Calculated properties

* Mg2Ge4Te2SSe3 in Cm: PET-OMAD-S (machine-learned potential) Debye temperature from elastic constants 215.9 K
* SnCdCu2SeS3 in Cm: MACE-MPA-0 (machine-learned potential) compression modulus 57 GPa